1. titanium nitride (TiN), -2% biaxial strain in the (111) plane: HSE06 hybrid DFT (remark: without LO-TO splitting) maximum zone-center phonon frequency (no LO-TO splitting) 582 1/cm